Relaxed structures from a DFT study of interstitial Na at the Si core of the basal 90° Shockley partial in SiC (P63mc)

They can include metastable forms and reference structures, such as a clean host or a free molecule. Learned potentials proposed many of the starting structures, and made any amorphous part.

The defect in the dipole's cell (C448NaSi448, charge -3), relaxed in r2SCAN:
897
Lattice="19.5304 -20.1947 -1.4829 17.7455 20.1947 1.5496 0 0 12.3107" pbc="T T T"
C 7.015 -2.979 -0.079
Si 5.338 -2.248 -0.086
C 19.126 -17.96 0.011
Si 20.924 -17.343 -0.001
C 15.727 -15.373 0.025
C 20.995 -15.446 0.012
Si 17.492 -14.776 0.021
Si 22.789 -14.832 0.009
C 17.512 -12.888 0.028
C 22.817 -12.922 0.026
Si 15.743 -12.268 0.03
Si 21.046 -12.286 0.028
Si 26.388 -12.318 0.044
C 10.427 -10.42 0.028
C 15.736 -10.389 0.039
C 21.05 -10.39 0.04
C 26.397 -10.397 0.049
Si 13.961 -9.778 0.039
Si 19.271 -9.758 0.043
Si 24.614 -9.754 0.045
C 8.646 -7.956 0.007
Si 10.417 -7.357 0.038
Si 6.937 -4.849 -0.027
Si 28.141 -4.613 0.025
C 33.798 -2.823 0.043
C 28.059 -2.681 -0.028
Si 26.124 -2.089 0.026
C 13.937 -7.9 0.051
C 19.243 -7.862 0.054
C 24.603 -7.84 0.052
C 29.969 -7.818 0.057
Si 15.691 -7.257 0.057
Si 21.014 -7.232 0.054
Si 26.383 -7.189 0.054
C 10.41 -5.509 0.059
C 15.637 -5.375 0.073
C 20.954 -5.342 0.063
C 26.352 -5.279 0.053
C 31.804 -5.289 0.065
Si 12.135 -4.818 0.077
Si 17.383 -4.727 0.071
Si 22.722 -4.695 0.061
C 12.083 -2.937 0.118
C 17.267 -2.835 0.084
C 22.598 -2.803 0.067
Si 10.321 -2.402 0.145
Si 15.474 -2.217 0.101
Si 20.776 -2.187 0.073
Si 32.074 -2.195 0.057
C 15.252 -0.333 0.124
C 20.557 -0.304 0.08
C 25.75 -0.246 0.058
C 32.257 -0.219 0.092
Si 18.758 0.322 0.088
Si 13.425 0.277 0.176
Na 30.209 -0.894 0.414
C 9.914 -0.573 0.427
C 8.307 -0.552 1.111
Si 7.892 -2.381 1.446
C 2.939 -0.316 1.448
Si 4.769 0.296 1.394
Si 6.792 2.758 1.449
C 23.666 -15.47 1.545
Si 7.767 -7.351 1.54
C 7.78 -5.497 1.525
C 4.443 -2.878 1.465
Si 2.724 -2.208 1.476
C 28.351 -0.219 1.474
C 4.949 2.186 1.453
Si 28.18 2.994 1.546
C 6.826 4.674 1.498
Si 10.427 10.442 1.545
C 15.801 12.312 1.543
C 21.101 12.281 1.541
Si 17.586 12.933 1.539
Si 22.874 12.886 1.54
Si 12.236 12.991 1.548
C 17.648 14.826 1.526
C 22.911 14.761 1.521
Si 14.11 15.476 1.535
Si 19.441 15.454 1.518
C 19.565 17.349 1.495
Si 17.826 18.002 1.507
Si 18.277 -17.319 1.556
C 18.347 -15.428 1.559
Si 14.851 -14.753 1.565
Si 20.125 -14.808 1.555
C 14.863 -12.876 1.569
C 20.157 -12.908 1.565
C 25.49 -12.946 1.576
Si 13.091 -12.272 1.569
Si 18.391 -12.275 1.57
Si 23.714 -12.3 1.569
C 13.086 -10.404 1.575
C 18.389 -10.388 1.581
C 23.721 -10.394 1.581
Si 11.311 -9.809 1.57
Si 16.613 -9.761 1.582
Si 21.939 -9.757 1.582
Si 27.288 -9.749 1.591
C 11.299 -7.947 1.577
C 16.583 -7.873 1.594
C 21.918 -7.854 1.592
C 27.287 -7.822 1.593
Si 13.049 -7.297 1.591
Si 18.345 -7.241 1.595
Si 23.695 -7.216 1.593
Si 29.07 -7.167 1.595
C 13.014 -5.426 1.612
C 18.285 -5.356 1.607
C 23.646 -5.319 1.599
C 29.065 -5.228 1.591
Si 9.541 -4.915 1.599
Si 14.746 -4.751 1.616
Si 20.042 -4.714 1.604
Si 25.423 -4.658 1.601
Si 30.889 -4.61 1.602
C 14.647 -2.86 1.639
C 19.918 -2.823 1.612
C 25.318 -2.757 1.612
C 30.958 -2.687 1.604
Si 18.114 -2.201 1.622
Si 23.457 -2.158 1.61
Si 34.703 -2.172 1.589
Si 28.675 -2.108 1.636
C 17.907 -0.316 1.629
C 23.199 -0.283 1.626
C 34.923 -0.281 1.571
Si 21.405 0.333 1.62
Si 36.717 0.344 1.555
Si 26.585 0.401 1.608
C 10.515 2.084 1.642
C 15.936 2.203 1.625
C 21.245 2.227 1.601
C 26.469 2.297 1.575
C 31.679 2.426 1.58
Si 12.303 2.765 1.632
Si 17.697 2.837 1.609
Si 22.99 2.865 1.592
Si 33.436 2.951 1.572
C 12.24 4.672 1.592
C 17.614 4.727 1.589
C 22.922 4.753 1.581
C 28.183 4.852 1.561
Si 8.631 5.279 1.557
Si 14.02 5.33 1.589
Si 19.379 5.362 1.582
Si 24.671 5.41 1.576
Si 29.95 5.452 1.569
C 8.636 7.218 1.551
C 13.991 7.241 1.57
C 19.338 7.257 1.569
C 24.644 7.287 1.571
C 29.953 7.323 1.575
Si 12.202 7.865 1.565
Si 17.558 7.879 1.568
Si 22.872 7.885 1.568
Si 28.178 7.915 1.573
C 12.205 9.782 1.553
C 17.55 9.772 1.556
C 22.857 9.76 1.559
Si 15.776 10.409 1.554
Si 21.091 10.394 1.554
Si 26.396 10.375 1.565
C 9.559 -3.086 1.657
Si 12.864 -2.258 1.665
C 12.582 -0.379 1.741
Si 16.099 0.309 1.652
Si 31.584 0.601 1.763
Si 10.706 0.183 1.875
Si 7.489 0.213 2.757
Si 29.385 0.571 2.814
C 5.617 -0.36 2.906
C 7.015 -2.979 2.999
Si 5.338 -2.248 2.993
Si 2.089 0.327 2.999
C 7.695 2.107 2.979
C 2.256 2.216 3.017
Si 4.067 2.827 3
Si 5.935 5.329 3.039
C 19.128 -17.962 3.093
Si 20.924 -17.345 3.079
C 15.702 -15.413 3.1
C 20.996 -15.448 3.091
Si 17.476 -14.797 3.099
Si 22.789 -14.832 3.088
C 17.504 -12.901 3.105
C 22.817 -12.922 3.105
Si 15.74 -12.27 3.11
Si 21.046 -12.287 3.107
Si 26.389 -12.318 3.122
C 10.426 -10.42 3.105
C 15.736 -10.391 3.119
C 21.05 -10.39 3.119
C 26.397 -10.398 3.127
Si 13.961 -9.778 3.117
Si 19.271 -9.758 3.122
Si 24.613 -9.755 3.123
C 8.646 -7.956 3.085
C 13.937 -7.9 3.129
C 19.243 -7.863 3.133
C 24.601 -7.842 3.131
C 29.969 -7.821 3.134
Si 10.417 -7.357 3.115
Si 15.691 -7.257 3.135
Si 21.014 -7.232 3.133
Si 26.382 -7.193 3.134
C 10.41 -5.509 3.136
C 20.953 -5.343 3.141
C 26.349 -5.285 3.142
C 31.804 -5.3 3.123
Si 6.937 -4.849 3.051
Si 17.383 -4.727 3.149
Si 22.721 -4.696 3.141
C 22.594 -2.806 3.148
C 33.746 -2.803 3.113
Si 31.972 -2.116 3.126
Si 34.128 0.363 3.134
C 18.6 2.215 3.148
C 23.872 2.25 3.13
C 34.247 2.259 3.112
C 29.054 2.389 3.058
Si 9.543 2.689 3.137
Si 20.354 2.848 3.138
Si 25.596 2.918 3.12
Si 30.799 3.01 3.116
C 9.533 4.626 3.112
C 14.936 4.712 3.132
C 20.274 4.736 3.122
C 25.557 4.798 3.106
C 30.826 4.861 3.118
Si 11.319 5.294 3.123
Si 16.708 5.353 3.125
Si 22.033 5.374 3.117
Si 27.307 5.445 3.105
C 11.311 7.222 3.105
C 16.67 7.254 3.109
C 21.995 7.262 3.107
C 27.296 7.314 3.109
Si 9.529 7.863 3.091
Si 14.883 7.873 3.107
Si 20.221 7.88 3.106
Si 25.522 7.9 3.107
C 9.535 9.79 3.083
C 14.881 9.775 3.095
C 20.208 9.765 3.095
C 25.511 9.764 3.104
Si 13.102 10.422 3.09
Si 18.439 10.403 3.093
Si 23.739 10.38 3.096
C 13.125 12.336 3.082
C 18.459 12.299 3.08
C 23.74 12.254 3.083
Si 14.921 12.946 3.082
Si 20.237 12.918 3.077
C 14.981 14.841 3.074
C 20.293 14.806 3.06
Si 22.075 15.423 3.053
Si 16.786 15.468 3.066
C 16.917 17.364 3.054
C 15.637 -5.375 3.151
Si 12.135 -4.818 3.155
Si 28.136 -4.628 3.157
C 12.083 -2.936 3.196
C 17.267 -2.836 3.161
C 28.031 -2.704 3.222
Si 10.321 -2.402 3.222
Si 15.474 -2.217 3.178
Si 20.774 -2.188 3.15
Si 26.144 -2.094 3.192
C 15.251 -0.333 3.2
C 20.55 -0.306 3.152
C 25.872 -0.227 3.205
C 32.386 -0.246 3.182
Si 18.755 0.321 3.162
Si 24.053 0.361 3.17
C 13.246 2.17 3.182
Si 15.015 2.818 3.161
Si 13.425 0.277 3.254
C 9.914 -0.573 3.505
C 8.307 -0.552 4.188
C 4.444 -2.878 4.544
Si 7.892 -2.381 4.524
C 2.94 -0.316 4.528
C 29.687 -0.198 4.515
Si 4.769 0.295 4.472
C 4.949 2.186 4.531
Si 6.792 2.758 4.527
Si 18.261 -17.328 4.631
C 23.666 -15.47 4.623
C 18.339 -15.436 4.636
Si 14.836 -14.776 4.641
Si 20.119 -14.812 4.632
C 14.859 -12.89 4.645
C 20.154 -12.911 4.642
Si 13.091 -12.272 4.647
Si 18.386 -12.282 4.647
Si 23.714 -12.3 4.648
Si 11.311 -9.809 4.647
Si 7.767 -7.352 4.618
C 7.78 -5.497 4.603
Si 2.724 -2.208 4.555
Si 29.204 -2.034 4.638
Si 36.725 0.341 4.645
C 31.61 2.289 4.642
Si 33.384 2.891 4.648
Si 28.184 2.972 4.622
C 6.826 4.674 4.576
C 28.189 4.843 4.632
Si 8.631 5.278 4.635
Si 24.673 5.407 4.647
C 8.637 7.218 4.629
C 13.991 7.241 4.648
C 19.338 7.257 4.646
C 24.645 7.285 4.643
Si 12.202 7.865 4.642
Si 17.558 7.879 4.646
Si 22.872 7.884 4.643
Si 28.178 7.915 4.65
C 12.205 9.782 4.63
C 17.55 9.771 4.634
C 22.858 9.759 4.636
Si 10.427 10.44 4.622
Si 15.776 10.409 4.632
Si 21.091 10.393 4.632
Si 26.396 10.375 4.642
C 15.801 12.311 4.621
C 21.101 12.28 4.618
Si 17.587 12.933 4.617
Si 22.874 12.886 4.618
Si 12.236 12.988 4.616
C 17.649 14.824 4.605
C 22.911 14.761 4.599
Si 14.097 15.496 4.607
Si 19.442 15.454 4.596
C 19.567 17.349 4.574
Si 17.829 18.002 4.588
C 18.028 19.896 4.576
C 25.49 -12.946 4.654
C 13.087 -10.405 4.653
C 18.387 -10.392 4.658
C 23.722 -10.392 4.66
Si 16.612 -9.762 4.66
Si 21.939 -9.757 4.66
Si 27.288 -9.749 4.669
C 11.299 -7.947 4.654
C 16.583 -7.874 4.672
C 21.918 -7.854 4.671
C 27.291 -7.823 4.672
Si 13.049 -7.298 4.669
Si 18.345 -7.242 4.673
Si 23.695 -7.214 4.671
Si 29.076 -7.175 4.677
C 13.014 -5.426 4.69
C 18.284 -5.356 4.685
C 23.643 -5.32 4.679
C 29.088 -5.249 4.675
Si 9.541 -4.915 4.677
Si 14.745 -4.751 4.694
Si 20.041 -4.714 4.683
Si 25.418 -4.653 4.685
Si 30.922 -4.653 4.668
C 9.559 -3.086 4.734
C 14.647 -2.859 4.717
C 19.915 -2.823 4.689
C 25.291 -2.761 4.708
C 31 -2.757 4.661
Si 12.864 -2.258 4.743
Si 18.112 -2.2 4.699
Si 23.448 -2.157 4.695
Si 34.686 -2.176 4.654
C 17.905 -0.316 4.704
C 23.182 -0.284 4.686
C 34.942 -0.286 4.669
Si 16.098 0.31 4.729
Si 21.399 0.333 4.684
Si 31.471 0.387 4.67
C 10.515 2.083 4.719
C 15.935 2.203 4.702
C 21.244 2.228 4.674
C 26.443 2.365 4.666
Si 12.303 2.765 4.71
Si 17.697 2.837 4.686
Si 22.991 2.867 4.668
C 12.24 4.672 4.67
C 17.614 4.727 4.666
C 22.922 4.754 4.654
Si 14.02 5.329 4.667
Si 19.379 5.362 4.659
Si 29.948 5.454 4.656
C 29.953 7.325 4.658
C 12.582 -0.378 4.819
Si 26.634 0.493 4.829
Si 10.707 0.183 4.953
Si 7.489 0.213 5.835
C 5.618 -0.36 5.985
Si 6.937 -4.85 6.128
C 7.016 -2.979 6.077
Si 5.339 -2.249 6.07
Si 2.091 0.326 6.08
Si 28.751 0.515 6.077
C 7.695 2.106 6.057
C 2.256 2.214 6.096
Si 4.066 2.827 6.079
Si 5.935 5.329 6.117
C 14.976 14.845 6.146
C 20.293 14.805 6.138
Si 22.075 15.423 6.131
Si 16.783 15.468 6.141
C 16.909 17.363 6.128
C 19.117 -17.965 6.167
Si 20.918 -17.347 6.155
C 15.697 -15.419 6.178
C 20.992 -15.45 6.167
Si 17.471 -14.801 6.176
Si 22.786 -14.833 6.165
C 17.501 -12.905 6.183
C 22.816 -12.923 6.182
Si 15.738 -12.275 6.185
Si 21.044 -12.288 6.184
Si 26.389 -12.318 6.2
C 10.427 -10.42 6.182
C 15.735 -10.394 6.195
C 21.05 -10.391 6.197
C 26.398 -10.397 6.205
Si 13.961 -9.778 6.194
Si 19.27 -9.76 6.199
Si 24.617 -9.749 6.201
C 8.646 -7.957 6.162
C 13.937 -7.9 6.206
C 19.243 -7.864 6.21
C 24.61 -7.832 6.208
C 29.973 -7.828 6.214
Si 10.417 -7.358 6.193
Si 15.691 -7.257 6.212
Si 21.014 -7.232 6.21
Si 26.395 -7.176 6.21
C 10.41 -5.51 6.214
C 15.636 -5.375 6.229
C 20.952 -5.342 6.219
C 26.374 -5.255 6.213
C 31.812 -5.315 6.208
Si 12.135 -4.818 6.232
Si 17.382 -4.726 6.227
Si 22.719 -4.694 6.219
Si 28.172 -4.56 6.203
C 17.266 -2.835 6.239
C 22.586 -2.805 6.227
C 33.745 -2.808 6.192
C 28.166 -2.581 6.189
Si 20.771 -2.186 6.228
Si 31.972 -2.141 6.201
Si 26.185 -2.05 6.229
C 20.548 -0.304 6.225
C 32.28 -0.26 6.202
Si 18.754 0.322 6.237
Si 23.999 0.359 6.24
Si 34.067 0.356 6.19
C 18.598 2.216 6.224
C 34.224 2.246 6.186
C 23.857 2.255 6.207
C 29.019 2.38 6.155
Si 9.543 2.689 6.215
Si 15.015 2.818 6.239
Si 20.352 2.848 6.213
Si 25.576 2.946 6.201
Si 30.767 2.935 6.181
C 9.534 4.626 6.189
C 14.937 4.712 6.21
C 20.274 4.737 6.199
C 25.547 4.819 6.188
C 30.818 4.817 6.188
Si 11.32 5.294 6.2
Si 16.708 5.353 6.203
Si 22.032 5.375 6.193
Si 27.306 5.444 6.176
C 11.311 7.221 6.183
C 16.671 7.253 6.187
C 21.995 7.263 6.184
C 27.296 7.314 6.184
Si 9.529 7.862 6.169
Si 14.883 7.873 6.185
Si 20.221 7.88 6.183
Si 25.521 7.9 6.182
C 9.536 9.789 6.161
C 14.881 9.775 6.172
C 20.208 9.765 6.173
C 25.511 9.764 6.18
Si 13.103 10.422 6.167
Si 18.439 10.403 6.17
Si 23.739 10.38 6.174
C 13.124 12.336 6.157
C 18.459 12.299 6.158
C 23.74 12.254 6.161
Si 14.919 12.95 6.157
Si 20.237 12.918 6.154
C 12.084 -2.937 6.273
Si 10.322 -2.402 6.3
Si 15.473 -2.216 6.256
C 15.252 -0.333 6.278
C 25.726 -0.231 6.277
Si 13.425 0.277 6.331
C 13.246 2.17 6.259
C 9.914 -0.573 6.583
C 8.308 -0.552 7.266
C 4.444 -2.878 7.621
Si 7.893 -2.381 7.601
Si 2.724 -2.209 7.632
C 2.941 -0.317 7.607
C 29.671 -0.187 7.631
Si 4.77 0.295 7.551
C 4.949 2.185 7.609
Si 6.792 2.758 7.605
Si 18.257 -17.327 7.707
C 23.665 -15.471 7.699
C 18.337 -15.436 7.713
Si 14.838 -14.773 7.716
Si 20.118 -14.812 7.708
C 14.86 -12.889 7.723
C 20.153 -12.911 7.72
C 25.49 -12.946 7.731
Si 13.092 -12.273 7.721
Si 18.386 -12.282 7.723
Si 23.714 -12.299 7.724
C 13.087 -10.405 7.73
C 18.387 -10.392 7.735
C 23.723 -10.39 7.736
Si 11.311 -9.81 7.724
Si 16.612 -9.763 7.736
Si 21.94 -9.755 7.737
Si 27.289 -9.747 7.746
C 11.298 -7.948 7.732
C 16.582 -7.874 7.749
C 21.921 -7.852 7.747
C 27.293 -7.819 7.748
Si 7.767 -7.352 7.696
Si 13.049 -7.298 7.747
Si 23.699 -7.21 7.747
Si 29.076 -7.167 7.747
C 7.78 -5.497 7.681
C 29.089 -5.234 7.74
Si 30.922 -4.651 7.745
C 31.005 -2.757 7.741
Si 34.679 -2.178 7.729
Si 29.209 -2.018 7.704
C 34.902 -0.287 7.73
Si 36.703 0.339 7.714
Si 31.421 0.389 7.718
C 31.602 2.28 7.72
C 26.427 2.38 7.737
Si 22.981 2.87 7.743
Si 33.37 2.885 7.723
Si 28.164 2.996 7.699
C 6.826 4.674 7.654
C 12.24 4.672 7.748
C 17.614 4.727 7.744
C 22.918 4.758 7.733
C 28.182 4.86 7.715
Si 8.631 5.279 7.712
Si 14.021 5.329 7.744
Si 19.38 5.362 7.737
Si 24.666 5.422 7.724
Si 29.949 5.444 7.725
C 8.637 7.218 7.706
C 13.992 7.24 7.726
C 19.339 7.257 7.724
C 24.641 7.296 7.722
C 29.955 7.319 7.732
Si 12.203 7.864 7.72
Si 17.559 7.879 7.723
Si 22.87 7.888 7.721
Si 28.179 7.913 7.724
C 12.207 9.781 7.708
C 17.55 9.772 7.711
C 22.856 9.762 7.714
Si 10.428 10.438 7.701
Si 15.775 10.41 7.709
Si 21.09 10.394 7.71
Si 26.396 10.374 7.72
C 15.8 12.312 7.697
C 21.101 12.281 7.696
Si 17.585 12.933 7.695
Si 22.873 12.886 7.696
Si 12.24 12.979 7.697
C 17.647 14.824 7.682
C 22.911 14.761 7.677
Si 14.1 15.491 7.685
Si 19.44 15.454 7.673
C 19.564 17.348 7.651
Si 17.824 18.001 7.663
C 18.033 19.893 7.661
Si 18.345 -7.241 7.75
C 13.014 -5.426 7.768
C 18.283 -5.356 7.762
C 23.65 -5.315 7.753
Si 9.541 -4.915 7.754
Si 14.745 -4.75 7.771
Si 20.04 -4.713 7.76
Si 25.429 -4.643 7.752
C 9.56 -3.087 7.812
C 14.647 -2.859 7.795
C 19.913 -2.822 7.767
C 25.319 -2.756 7.756
Si 12.864 -2.258 7.821
Si 18.111 -2.2 7.777
Si 23.458 -2.151 7.759
C 17.906 -0.315 7.782
C 23.152 -0.285 7.767
Si 16.099 0.31 7.806
Si 21.384 0.334 7.767
Si 26.653 0.493 7.784
C 10.515 2.084 7.797
C 15.935 2.203 7.78
C 21.236 2.229 7.753
Si 12.303 2.765 7.788
Si 17.697 2.837 7.763
C 12.583 -0.378 7.897
Si 10.707 0.183 8.031
Si 7.49 0.213 8.912
Si 5.338 -2.249 9.148
C 5.618 -0.361 9.062
Si 28.769 0.531 9.139
C 7.695 2.106 9.135
C 19.12 -17.962 9.242
Si 20.92 -17.346 9.23
C 20.993 -15.449 9.243
Si 22.787 -14.833 9.241
C 8.646 -7.956 9.24
Si 6.937 -4.849 9.206
C 7.015 -2.979 9.154
C 28.147 -2.605 9.239
Si 2.083 0.326 9.155
C 2.253 2.214 9.171
C 29.02 2.403 9.234
Si 4.065 2.826 9.154
Si 5.935 5.329 9.194
Si 27.299 5.462 9.249
Si 9.529 7.862 9.246
C 9.536 9.788 9.239
C 14.882 9.774 9.25
Si 13.104 10.42 9.246
Si 18.439 10.403 9.248
C 13.126 12.332 9.238
C 18.458 12.299 9.235
C 23.739 12.255 9.239
Si 14.919 12.949 9.235
Si 20.236 12.918 9.232
C 14.977 14.844 9.226
C 20.293 14.806 9.215
Si 22.075 15.423 9.209
Si 16.782 15.469 9.219
C 16.904 17.365 9.205
C 15.699 -15.414 9.257
Si 17.474 -14.797 9.254
C 17.503 -12.902 9.261
C 22.816 -12.922 9.258
Si 15.739 -12.272 9.262
Si 21.045 -12.287 9.259
Si 26.389 -12.318 9.277
C 10.427 -10.42 9.261
C 15.735 -10.392 9.273
C 21.05 -10.39 9.272
C 26.398 -10.397 9.281
Si 13.961 -9.778 9.272
Si 19.271 -9.758 9.274
Si 24.617 -9.75 9.278
C 13.937 -7.9 9.284
C 19.243 -7.863 9.286
C 24.609 -7.833 9.285
C 29.972 -7.825 9.287
Si 10.417 -7.358 9.271
Si 15.691 -7.257 9.289
Si 21.014 -7.231 9.287
Si 26.393 -7.178 9.286
C 10.41 -5.51 9.291
C 15.637 -5.375 9.306
C 20.953 -5.342 9.295
C 26.372 -5.261 9.287
C 31.811 -5.311 9.288
Si 12.135 -4.818 9.31
Si 17.383 -4.726 9.305
Si 22.72 -4.694 9.292
Si 28.167 -4.576 9.269
C 17.267 -2.835 9.318
C 22.588 -2.805 9.295
C 33.745 -2.806 9.276
Si 15.474 -2.216 9.334
Si 20.771 -2.186 9.303
Si 26.174 -2.059 9.283
Si 31.972 -2.136 9.273
C 20.542 -0.304 9.309
C 32.263 -0.255 9.268
C 25.758 -0.235 9.308
Si 18.752 0.322 9.319
Si 24.004 0.357 9.294
Si 34.052 0.357 9.265
C 13.247 2.17 9.337
C 18.598 2.216 9.304
C 34.219 2.246 9.263
C 23.851 2.255 9.281
Si 9.543 2.689 9.293
Si 15.016 2.818 9.317
Si 20.351 2.849 9.293
Si 30.767 2.946 9.251
Si 25.56 2.964 9.257
C 9.534 4.626 9.267
C 14.937 4.712 9.288
C 20.274 4.737 9.278
C 25.541 4.833 9.263
C 30.821 4.824 9.265
Si 11.32 5.295 9.278
Si 16.709 5.353 9.281
Si 22.033 5.376 9.272
C 11.311 7.222 9.26
C 16.671 7.253 9.265
C 21.996 7.264 9.263
C 27.293 7.325 9.261
Si 14.884 7.873 9.262
Si 20.221 7.88 9.262
Si 25.519 7.903 9.262
C 20.207 9.765 9.251
C 25.509 9.767 9.259
Si 23.738 10.381 9.251
C 12.084 -2.936 9.351
Si 10.321 -2.402 9.378
C 15.253 -0.332 9.357
Si 13.426 0.277 9.409
C 9.914 -0.573 9.66
C 8.307 -0.553 10.343
Si 4.769 0.295 10.626
C 4.443 -2.878 10.698
Si 7.893 -2.381 10.679
Si 2.723 -2.208 10.709
Si 29.162 -2.067 10.728
C 2.939 -0.316 10.681
C 29.638 -0.184 10.719
C 4.948 2.185 10.685
Si 6.792 2.758 10.681
C 6.825 4.674 10.731
C 19.564 17.349 10.727
Si 17.824 18.002 10.737
C 18.017 19.895 10.733
Si 18.271 -17.32 10.783
C 23.665 -15.47 10.777
C 18.345 -15.429 10.79
Si 14.844 -14.764 10.796
Si 20.124 -14.808 10.785
C 14.86 -12.883 10.8
C 20.157 -12.908 10.796
C 25.49 -12.946 10.809
Si 13.091 -12.27 10.8
Si 18.39 -12.275 10.799
Si 23.714 -12.299 10.801
C 13.086 -10.403 10.808
C 18.388 -10.388 10.811
C 23.722 -10.392 10.813
Si 11.31 -9.809 10.803
Si 16.612 -9.761 10.813
Si 21.939 -9.756 10.814
Si 27.288 -9.748 10.823
C 11.298 -7.947 10.81
C 16.583 -7.873 10.826
C 21.918 -7.854 10.824
C 27.291 -7.821 10.825
Si 7.767 -7.351 10.774
Si 13.049 -7.298 10.824
Si 18.346 -7.241 10.828
Si 23.695 -7.215 10.825
Si 29.076 -7.172 10.822
C 7.78 -5.497 10.758
C 13.014 -5.426 10.845
C 18.285 -5.355 10.84
C 23.644 -5.32 10.829
C 29.087 -5.242 10.812
Si 9.541 -4.915 10.832
Si 14.746 -4.75 10.849
Si 20.042 -4.713 10.837
Si 25.42 -4.656 10.822
Si 30.92 -4.65 10.826
C 19.918 -2.822 10.845
C 25.295 -2.769 10.811
C 31.006 -2.743 10.832
Si 23.449 -2.155 10.828
Si 34.696 -2.173 10.799
C 23.166 -0.283 10.839
C 34.89 -0.281 10.812
Si 21.39 0.335 10.843
Si 36.699 0.342 10.792
Si 31.436 0.417 10.784
Si 26.591 0.541 10.815
C 21.24 2.229 10.833
C 31.603 2.293 10.798
C 26.414 2.41 10.791
Si 17.697 2.837 10.843
Si 22.986 2.868 10.822
Si 33.379 2.893 10.802
Si 28.158 3.038 10.753
C 12.24 4.672 10.825
C 17.614 4.727 10.822
C 22.921 4.755 10.814
C 28.18 4.883 10.789
Si 8.631 5.279 10.79
Si 14.02 5.329 10.822
Si 19.38 5.362 10.816
Si 24.67 5.414 10.809
Si 29.953 5.455 10.799
C 8.636 7.218 10.784
C 13.992 7.241 10.803
C 19.339 7.257 10.802
C 24.644 7.29 10.805
C 29.955 7.325 10.808
Si 12.203 7.865 10.798
Si 17.558 7.879 10.801
Si 22.871 7.886 10.801
Si 28.178 7.915 10.804
C 12.207 9.782 10.786
C 17.55 9.771 10.789
C 22.857 9.761 10.792
Si 10.428 10.439 10.777
Si 15.776 10.409 10.787
Si 21.09 10.394 10.787
Si 26.396 10.375 10.798
C 15.8 12.311 10.776
C 21.101 12.281 10.774
Si 17.586 12.933 10.772
Si 22.873 12.886 10.773
Si 12.239 12.981 10.775
C 17.648 14.825 10.759
C 22.911 14.761 10.754
Si 14.1 15.491 10.764
Si 19.44 15.454 10.751
C 9.559 -3.086 10.89
C 14.647 -2.859 10.873
Si 12.864 -2.258 10.898
Si 18.114 -2.2 10.855
C 17.908 -0.316 10.864
Si 16.1 0.31 10.886
C 10.515 2.084 10.875
C 15.936 2.203 10.858
Si 12.303 2.765 10.865
C 12.582 -0.378 10.974
Si 10.707 0.183 11.108
Si 7.489 0.213 11.99
Si 28.551 0.648 12.01
C 5.617 -0.36 12.139
Si 2.087 0.327 12.229
C 7.694 2.106 12.212
C 2.255 2.215 12.248
Si 4.066 2.827 12.232
C 34.236 2.263 12.341
C 29.018 2.413 12.303
Si 30.785 2.957 12.334
C 9.534 4.626 12.345
C 30.819 4.83 12.34
Si 5.935 5.329 12.271
Si 27.303 5.454 12.338
C 11.311 7.222 12.338
C 16.67 7.254 12.342
C 21.996 7.262 12.341
C 27.295 7.319 12.343
Si 9.529 7.863 12.324
Si 14.883 7.874 12.34
Si 20.221 7.88 12.339
Si 25.52 7.902 12.342
C 9.536 9.79 12.316
C 14.881 9.776 12.328
C 20.208 9.765 12.328
C 25.51 9.766 12.338
Si 13.102 10.423 12.325
Si 18.439 10.403 12.326
Si 23.739 10.381 12.329
C 13.123 12.339 12.319
C 18.459 12.299 12.313
C 23.739 12.254 12.316
Si 14.92 12.946 12.313
Si 20.237 12.918 12.31
C 14.979 14.841 12.303
C 20.293 14.806 12.293
Si 22.075 15.423 12.286
Si 16.784 15.468 12.296
C 16.912 17.366 12.281
Si 24.002 0.353 12.374
Si 34.061 0.377 12.361
C 13.247 2.17 12.415
C 18.6 2.215 12.383
C 23.861 2.251 12.364
Si 9.543 2.689 12.37
Si 15.015 2.818 12.395
Si 20.354 2.848 12.372
Si 25.583 2.932 12.353
C 14.936 4.712 12.366
C 20.275 4.736 12.357
C 25.552 4.808 12.354
Si 11.32 5.295 12.356
Si 16.708 5.353 12.358
Si 22.033 5.374 12.351
C 18.024 19.895 13.805
